The S_Ge-V_Ge associate in Ge (germanium) (at the measured lattice, charge -1, spin 1/2, about Cs symmetry, nucleus: Ge with 4 Ge at 2.45 to 2.51 Å, 4.44 Å from the atom with the most spin, mean of 2 alike) was studied in PBEsol on HSE06 geometries (remark: probably depends on the cell's size; sensitive to the k-mesh; the isotropic part lacks core polarization), where its ⁷³Ge Fermi contact hyperfine interaction equals -6.54 MHz and its anisotropic ⁷³Ge hyperfine coupling constant b (A∥ = a + 2b) equals -0.83 MHz.

The Al_Ge-N_O associate in α-quartz germania in P3_121, no. 152 (charge +1, spin 1/2, about C1 symmetry, nucleus: Ge with 3 O at 1.72 to 1.77 Å and 1 N at 1.92 Å, 1.92 Å from the atom with the most spin) was studied in HSE (remark: the isotropic part lacks core polarization), where its ⁷³Ge Fermi contact hyperfine interaction equals 10.3 MHz and its anisotropic ⁷³Ge hyperfine coupling constant b (A∥ = a + 2b) equals 0.64 MHz.